Formula	Case	Functional	Remark	Result
gaseous SiPh(OMe)2	name: dimethoxo(phenyl)silicon	G0W0@ωB97X-D3(BJ)//ωB97X-D3(BJ)	not checked against measurements	vertical ionization energy from occupied level 7 (counted from the HOMO, degenerate levels as one) 11.4 eV; vertical ionization energy from occupied level 8 (counted from the HOMO, degenerate levels as one) 11.7 eV; vertical ionization energy from occupied level 9 (counted from the HOMO, degenerate levels as one) 11.7 eV; vertical ionization energy from occupied level 10 (counted from the HOMO, degenerate levels as one) 12.0 eV; vertical ionization energy from occupied level 11 (counted from the HOMO, degenerate levels as one) 12.1 eV; vertical ionization energy from occupied level 12 (counted from the HOMO, degenerate levels as one) 12.4 eV
gaseous Ta(OEt)	name: ethoxotantalum	G0W0@ωB97X-D3(BJ)//ωB97X-D3(BJ)	not checked against measurements	vertical ionization energy from occupied level 7 (counted from the HOMO, degenerate levels as one) 15.1 eV; vertical ionization energy from occupied level 8 (counted from the HOMO, degenerate levels as one) 16.8 eV; vertical ionization energy from occupied level 9 (counted from the HOMO, degenerate levels as one) 16.8 eV; vertical ionization energy from occupied level 10 (counted from the HOMO, degenerate levels as one) 21.0 eV; vertical ionization energy from occupied level 11 (counted from the HOMO, degenerate levels as one) 24.5 eV; vertical ionization energy from occupied level 12 (counted from the HOMO, degenerate levels as one) 31.0 eV
gaseous GeMe3(OMe)	name: methoxytrimethylgermane	G0W0@ωB97X-D3(BJ)//ωB97X-D3(BJ)	-	vertical ionization energy from occupied level 7 (counted from the HOMO, degenerate levels as one) 14.8 eV; vertical ionization energy from occupied level 8 (counted from the HOMO, degenerate levels as one) 15.1 eV; vertical ionization energy from occupied level 9 (counted from the HOMO, degenerate levels as one) 15.2 eV; vertical ionization energy from occupied level 10 (counted from the HOMO, degenerate levels as one) 16.9 eV
gaseous GeH2Et	name: ethyldihydridogermanium	G0W0@ωB97X-D3(BJ)//ωB97X-D3(BJ)	not checked against measurements	vertical ionization energy from occupied level 7 (counted from the HOMO, degenerate levels as one) 13.3 eV; vertical ionization energy from occupied level 8 (counted from the HOMO, degenerate levels as one) 14.6 eV; vertical ionization energy from occupied level 9 (counted from the HOMO, degenerate levels as one) 15.7 eV; vertical ionization energy from occupied level 10 (counted from the HOMO, degenerate levels as one) 17.1 eV; vertical ionization energy from occupied level 11 (counted from the HOMO, degenerate levels as one) 17.7 eV; vertical ionization energy from occupied level 12 (counted from the HOMO, degenerate levels as one) 20.6 eV
gaseous GeF4(py)	name: tetrafluoro(pyridine)germanium	G0W0@ωB97X-D3(BJ)//ωB97X-D3(BJ)	-	vertical ionization energy from occupied level 7 (counted from the HOMO, degenerate levels as one) 14.6 eV; vertical ionization energy from occupied level 8 (counted from the HOMO, degenerate levels as one) 14.9 eV; vertical ionization energy from occupied level 9 (counted from the HOMO, degenerate levels as one) 15.0 eV; vertical ionization energy from occupied level 10 (counted from the HOMO, degenerate levels as one) 15.1 eV; vertical ionization energy from occupied level 11 (counted from the HOMO, degenerate levels as one) 15.8 eV; vertical ionization energy from occupied level 12 (counted from the HOMO, degenerate levels as one) 16.3 eV
gaseous MoF4	name: molybdenum tetrafluoride	G0W0@ωB97X-D3(BJ)//ωB97X-D3(BJ)	not checked against measurements	vertical ionization energy from occupied level 7 (counted from the HOMO, degenerate levels as one) 17.2 eV; vertical ionization energy from occupied level 8 (counted from the HOMO, degenerate levels as one) 17.2 eV; vertical ionization energy from occupied level 9 (counted from the HOMO, degenerate levels as one) 36.5 eV; vertical ionization energy from occupied level 10 (counted from the HOMO, degenerate levels as one) 37.6 eV
gaseous SiCl2(OSiH3)	name: dichloro(siloxo)silicon	G0W0@ωB97X-D3(BJ)//ωB97X-D3(BJ)	not checked against measurements	vertical ionization energy from occupied level 7 (counted from the HOMO, degenerate levels as one) 13.9 eV; vertical ionization energy from occupied level 8 (counted from the HOMO, degenerate levels as one) 14.6 eV; vertical ionization energy from occupied level 9 (counted from the HOMO, degenerate levels as one) 14.9 eV; vertical ionization energy from occupied level 10 (counted from the HOMO, degenerate levels as one) 15.2 eV; vertical ionization energy from occupied level 11 (counted from the HOMO, degenerate levels as one) 15.6 eV; vertical ionization energy from occupied level 12 (counted from the HOMO, degenerate levels as one) 17.1 eV
gaseous Fe(NO)	name: nitrosyliron	G0W0@ωB97X-D3(BJ)//ωB97X-D3(BJ)	not checked against measurements; a ground state's spin is unsure; spin-contaminated	vertical ionization energy from occupied level 7 (counted from the HOMO, degenerate levels as one) 12.6 eV; vertical ionization energy from occupied level 8 (counted from the HOMO, degenerate levels as one) 15.1 eV; vertical ionization energy from occupied level 9 (counted from the HOMO, degenerate levels as one) 16.7 eV; vertical ionization energy from occupied level 10 (counted from the HOMO, degenerate levels as one) 16.9 eV; vertical ionization energy from occupied level 11 (counted from the HOMO, degenerate levels as one) 17.5 eV; vertical ionization energy from occupied level 12 (counted from the HOMO, degenerate levels as one) 21.1 eV
gaseous GeClI	name: chloroiodogermylene	G0W0@ωB97X-D3(BJ)//ωB97X-D3(BJ)	not checked against measurements	vertical ionization energy from occupied level 7 (counted from the HOMO, degenerate levels as one) 21.3 eV; vertical ionization energy from occupied level 8 (counted from the HOMO, degenerate levels as one) 25.1 eV
gaseous Co(SiH3)	name: (silyl)cobalt	G0W0@ωB97X-D3(BJ)//ωB97X-D3(BJ)	not checked against measurements	vertical ionization energy from occupied level 7 (counted from the HOMO, degenerate levels as one) 10.7 eV; vertical ionization energy from occupied level 8 (counted from the HOMO, degenerate levels as one) 11.8 eV; vertical ionization energy from occupied level 9 (counted from the HOMO, degenerate levels as one) 11.8 eV; vertical ionization energy from occupied level 10 (counted from the HOMO, degenerate levels as one) 17.0 eV
gaseous Zr(MeCp)2Me(OMe)	name: methoxo(methyl)bis(methylcyclopentadienyl)zirconium	G0W0@ωB97X-D3(BJ)//ωB97X-D3(BJ)	not checked against measurements	vertical ionization energy from occupied level 7 (counted from the HOMO, degenerate levels as one) 12.3 eV; vertical ionization energy from occupied level 8 (counted from the HOMO, degenerate levels as one) 12.5 eV; vertical ionization energy from occupied level 9 (counted from the HOMO, degenerate levels as one) 12.7 eV; vertical ionization energy from occupied level 10 (counted from the HOMO, degenerate levels as one) 13.3 eV; vertical ionization energy from occupied level 11 (counted from the HOMO, degenerate levels as one) 13.6 eV; vertical ionization energy from occupied level 12 (counted from the HOMO, degenerate levels as one) 14.3 eV
gaseous AlH(NEtMe)	name: (ethylmethylamido)hydridoaluminium	G0W0@ωB97X-D3(BJ)//ωB97X-D3(BJ)	not checked against measurements	vertical ionization energy from occupied level 7 (counted from the HOMO, degenerate levels as one) 12.8 eV; vertical ionization energy from occupied level 8 (counted from the HOMO, degenerate levels as one) 13.2 eV; vertical ionization energy from occupied level 9 (counted from the HOMO, degenerate levels as one) 13.6 eV; vertical ionization energy from occupied level 10 (counted from the HOMO, degenerate levels as one) 14.5 eV; vertical ionization energy from occupied level 11 (counted from the HOMO, degenerate levels as one) 15.6 eV; vertical ionization energy from occupied level 12 (counted from the HOMO, degenerate levels as one) 16.0 eV
gaseous BMe2(AsH3)	name: (arsine)dimethylboron	G0W0@ωB97X-D3(BJ)//ωB97X-D3(BJ)	not checked against measurements	vertical ionization energy from occupied level 7 (counted from the HOMO, degenerate levels as one) 13.5 eV; vertical ionization energy from occupied level 8 (counted from the HOMO, degenerate levels as one) 13.7 eV; vertical ionization energy from occupied level 9 (counted from the HOMO, degenerate levels as one) 14.1 eV; vertical ionization energy from occupied level 10 (counted from the HOMO, degenerate levels as one) 14.4 eV; vertical ionization energy from occupied level 11 (counted from the HOMO, degenerate levels as one) 14.9 eV; vertical ionization energy from occupied level 12 (counted from the HOMO, degenerate levels as one) 15.4 eV
gaseous MoO2F	name: fluorodioxomolybdenum	G0W0@ωB97X-D3(BJ)//ωB97X-D3(BJ)	not checked against measurements	vertical ionization energy from occupied level 7 (counted from the HOMO, degenerate levels as one) 15.0 eV; vertical ionization energy from occupied level 8 (counted from the HOMO, degenerate levels as one) 15.9 eV; vertical ionization energy from occupied level 9 (counted from the HOMO, degenerate levels as one) 16.2 eV; vertical ionization energy from occupied level 10 (counted from the HOMO, degenerate levels as one) 16.9 eV; vertical ionization energy from occupied level 11 (counted from the HOMO, degenerate levels as one) 28.9 eV; vertical ionization energy from occupied level 12 (counted from the HOMO, degenerate levels as one) 36.5 eV
gaseous NbF5(C2H4)	name: (ethylene)pentafluoroniobium	G0W0@ωB97X-D3(BJ)//ωB97X-D3(BJ)	not checked against measurements	vertical ionization energy from occupied level 7 (counted from the HOMO, degenerate levels as one) 16.1 eV; vertical ionization energy from occupied level 8 (counted from the HOMO, degenerate levels as one) 16.6 eV; vertical ionization energy from occupied level 9 (counted from the HOMO, degenerate levels as one) 17.0 eV; vertical ionization energy from occupied level 10 (counted from the HOMO, degenerate levels as one) 17.1 eV; vertical ionization energy from occupied level 11 (counted from the HOMO, degenerate levels as one) 17.6 eV; vertical ionization energy from occupied level 12 (counted from the HOMO, degenerate levels as one) 17.7 eV
gaseous Ir(NMe2)	name: (dimethylamido)iridium	G0W0@ωB97X-D3(BJ)//ωB97X-D3(BJ)	not checked against measurements	vertical ionization energy from occupied level 7 (counted from the HOMO, degenerate levels as one) 9.2 eV; vertical ionization energy from occupied level 8 (counted from the HOMO, degenerate levels as one) 9.3 eV; vertical ionization energy from occupied level 9 (counted from the HOMO, degenerate levels as one) 10.9 eV; vertical ionization energy from occupied level 10 (counted from the HOMO, degenerate levels as one) 12.8 eV; vertical ionization energy from occupied level 11 (counted from the HOMO, degenerate levels as one) 13.5 eV; vertical ionization energy from occupied level 12 (counted from the HOMO, degenerate levels as one) 14.1 eV
gaseous SiCpMe3	name: (cyclopentadienyl)trimethylsilane	G0W0@ωB97X-D3(BJ)//ωB97X-D3(BJ)	-	vertical ionization energy from occupied level 7 (counted from the HOMO, degenerate levels as one) 13.8 eV; vertical ionization energy from occupied level 8 (counted from the HOMO, degenerate levels as one) 13.9 eV; vertical ionization energy from occupied level 9 (counted from the HOMO, degenerate levels as one) 14.3 eV; vertical ionization energy from occupied level 10 (counted from the HOMO, degenerate levels as one) 14.6 eV; vertical ionization energy from occupied level 11 (counted from the HOMO, degenerate levels as one) 15.6 eV; vertical ionization energy from occupied level 12 (counted from the HOMO, degenerate levels as one) 17.1 eV
gaseous ZrHCl2	name: dichlorohydridozirconium	G0W0@ωB97X-D3(BJ)//ωB97X-D3(BJ)	not checked against measurements	vertical ionization energy from occupied level 7 (counted from the HOMO, degenerate levels as one) 24.6 eV; vertical ionization energy from occupied level 8 (counted from the HOMO, degenerate levels as one) 37.9 eV; vertical ionization energy from occupied level 9 (counted from the HOMO, degenerate levels as one) 38.5 eV
gaseous TiF4(AsH3)	name: (arsine)tetrafluorotitanium	G0W0@ωB97X-D3(BJ)//ωB97X-D3(BJ)	not checked against measurements	vertical ionization energy from occupied level 7 (counted from the HOMO, degenerate levels as one) 21.8 eV; vertical ionization energy from occupied level 8 (counted from the HOMO, degenerate levels as one) 36.0 eV
gaseous Co(NO)	name: nitrosylcobalt	G0W0@ωB97X-D3(BJ)//ωB97X-D3(BJ)	not checked against measurements; a ground state's spin is unsure; spin-contaminated; lacks the spin-orbit correction	vertical ionization energy from occupied level 7 (counted from the HOMO, degenerate levels as one) 10.4 eV; vertical ionization energy from occupied level 8 (counted from the HOMO, degenerate levels as one) 10.6 eV; vertical ionization energy from occupied level 9 (counted from the HOMO, degenerate levels as one) 11.1 eV; vertical ionization energy from occupied level 10 (counted from the HOMO, degenerate levels as one) 11.4 eV; vertical ionization energy from occupied level 11 (counted from the HOMO, degenerate levels as one) 14.0 eV; vertical ionization energy from occupied level 12 (counted from the HOMO, degenerate levels as one) 15.6 eV
gaseous SiCl2(OMe)	name: dichloro(methoxo)silicon	G0W0@ωB97X-D3(BJ)//ωB97X-D3(BJ)	not checked against measurements	vertical ionization energy from occupied level 7 (counted from the HOMO, degenerate levels as one) 12.8 eV; vertical ionization energy from occupied level 8 (counted from the HOMO, degenerate levels as one) 13.1 eV; vertical ionization energy from occupied level 9 (counted from the HOMO, degenerate levels as one) 13.5 eV; vertical ionization energy from occupied level 10 (counted from the HOMO, degenerate levels as one) 14.1 eV; vertical ionization energy from occupied level 11 (counted from the HOMO, degenerate levels as one) 14.3 eV; vertical ionization energy from occupied level 12 (counted from the HOMO, degenerate levels as one) 15.6 eV
gaseous Hf(NCO)4	name: tetrakis(isocyanato)hafnium	G0W0@ωB97X-D3(BJ)//ωB97X-D3(BJ)	not checked against measurements	vertical ionization energy from occupied level 7 (counted from the HOMO, degenerate levels as one) 18.1 eV; vertical ionization energy from occupied level 8 (counted from the HOMO, degenerate levels as one) 18.4 eV; vertical ionization energy from occupied level 9 (counted from the HOMO, degenerate levels as one) 28.9 eV; vertical ionization energy from occupied level 10 (counted from the HOMO, degenerate levels as one) 34.3 eV
gaseous TiCl4(NMe3)	name: tetrachloro(trimethylamine)titanium	G0W0@ωB97X-D3(BJ)//ωB97X-D3(BJ)	not checked against measurements	vertical ionization energy from occupied level 7 (counted from the HOMO, degenerate levels as one) 12.8 eV; vertical ionization energy from occupied level 8 (counted from the HOMO, degenerate levels as one) 13.5 eV; vertical ionization energy from occupied level 9 (counted from the HOMO, degenerate levels as one) 13.8 eV; vertical ionization energy from occupied level 10 (counted from the HOMO, degenerate levels as one) 14.2 eV; vertical ionization energy from occupied level 11 (counted from the HOMO, degenerate levels as one) 15.0 eV; vertical ionization energy from occupied level 12 (counted from the HOMO, degenerate levels as one) 16.9 eV
gaseous GaMe(vinyl)	name: methyl(vinyl)gallium	G0W0@ωB97X-D3(BJ)//ωB97X-D3(BJ)	not checked against measurements	vertical ionization energy from occupied level 7 (counted from the HOMO, degenerate levels as one) 14.0 eV; vertical ionization energy from occupied level 8 (counted from the HOMO, degenerate levels as one) 14.2 eV; vertical ionization energy from occupied level 9 (counted from the HOMO, degenerate levels as one) 15.8 eV; vertical ionization energy from occupied level 10 (counted from the HOMO, degenerate levels as one) 18.8 eV; vertical ionization energy from occupied level 11 (counted from the HOMO, degenerate levels as one) 22.0 eV; vertical ionization energy from occupied level 12 (counted from the HOMO, degenerate levels as one) 24.1 eV
gaseous PH2(NEtMe)	name: (ethylmethylamino)phosphine	G0W0@ωB97X-D3(BJ)//ωB97X-D3(BJ)	-	vertical ionization energy from occupied level 7 (counted from the HOMO, degenerate levels as one) 14.2 eV; vertical ionization energy from occupied level 8 (counted from the HOMO, degenerate levels as one) 14.6 eV; vertical ionization energy from occupied level 9 (counted from the HOMO, degenerate levels as one) 15.2 eV; vertical ionization energy from occupied level 10 (counted from the HOMO, degenerate levels as one) 16.2 eV; vertical ionization energy from occupied level 11 (counted from the HOMO, degenerate levels as one) 18.8 eV
gaseous Mo(PF3)4	name: tetrakis(trifluorophosphine)molybdenum	G0W0@ωB97X-D3(BJ)//ωB97X-D3(BJ)	not checked against measurements	vertical ionization energy from occupied level 7 (counted from the HOMO, degenerate levels as one) 15.9 eV; vertical ionization energy from occupied level 8 (counted from the HOMO, degenerate levels as one) 16.5 eV; vertical ionization energy from occupied level 9 (counted from the HOMO, degenerate levels as one) 17.1 eV; vertical ionization energy from occupied level 10 (counted from the HOMO, degenerate levels as one) 17.6 eV; vertical ionization energy from occupied level 11 (counted from the HOMO, degenerate levels as one) 18.2 eV; vertical ionization energy from occupied level 12 (counted from the HOMO, degenerate levels as one) 19.0 eV
gaseous GeH3(NHMe)	name: (methylamino)germane	G0W0@ωB97X-D3(BJ)//ωB97X-D3(BJ)	-	vertical ionization energy from occupied level 7 (counted from the HOMO, degenerate levels as one) 16.1 eV; vertical ionization energy from occupied level 8 (counted from the HOMO, degenerate levels as one) 18.6 eV
gaseous CBr2	name: dibromomethylene	G0W0@ωB97X-D3(BJ)//ωB97X-D3(BJ)	-	vertical ionization energy from occupied level 7 (counted from the HOMO, degenerate levels as one) 19.1 eV
gaseous Ru(EtCp)Et	name: ethyl(ethylcyclopentadienyl)ruthenium	G0W0@ωB97X-D3(BJ)//ωB97X-D3(BJ)	not checked against measurements	vertical ionization energy from occupied level 7 (counted from the HOMO, degenerate levels as one) 12.3 eV; vertical ionization energy from occupied level 8 (counted from the HOMO, degenerate levels as one) 12.9 eV; vertical ionization energy from occupied level 9 (counted from the HOMO, degenerate levels as one) 13.1 eV; vertical ionization energy from occupied level 10 (counted from the HOMO, degenerate levels as one) 13.3 eV; vertical ionization energy from occupied level 11 (counted from the HOMO, degenerate levels as one) 13.8 eV; vertical ionization energy from occupied level 12 (counted from the HOMO, degenerate levels as one) 14.5 eV
gaseous GaO2	name: gallium dioxide	G0W0@ωB97X-D3(BJ)//ωB97X-D3(BJ)	not checked against measurements	vertical ionization energy from occupied level 7 (counted from the HOMO, degenerate levels as one) 15.8 eV; vertical ionization energy from occupied level 8 (counted from the HOMO, degenerate levels as one) 15.9 eV; vertical ionization energy from occupied level 9 (counted from the HOMO, degenerate levels as one) 25.8 eV; vertical ionization energy from occupied level 10 (counted from the HOMO, degenerate levels as one) 28.4 eV; vertical ionization energy from occupied level 11 (counted from the HOMO, degenerate levels as one) 28.5 eV; vertical ionization energy from occupied level 12 (counted from the HOMO, degenerate levels as one) 29.1 eV
gaseous MoCl5(SMe)	name: pentachloro(methanethiolato)molybdenum	G0W0@ωB97X-D3(BJ)//ωB97X-D3(BJ)	not checked against measurements; spin-contaminated	vertical ionization energy from occupied level 7 (counted from the HOMO, degenerate levels as one) 12.0 eV; vertical ionization energy from occupied level 8 (counted from the HOMO, degenerate levels as one) 12.3 eV; vertical ionization energy from occupied level 9 (counted from the HOMO, degenerate levels as one) 12.8 eV; vertical ionization energy from occupied level 10 (counted from the HOMO, degenerate levels as one) 13.1 eV; vertical ionization energy from occupied level 11 (counted from the HOMO, degenerate levels as one) 13.5 eV; vertical ionization energy from occupied level 12 (counted from the HOMO, degenerate levels as one) 13.6 eV
gaseous Si(SiH3)F3	name: trifluoro(silyl)silane	G0W0@ωB97X-D3(BJ)//ωB97X-D3(BJ)	-	vertical ionization energy from occupied level 7 (counted from the HOMO, degenerate levels as one) 18.2 eV; vertical ionization energy from occupied level 8 (counted from the HOMO, degenerate levels as one) 19.1 eV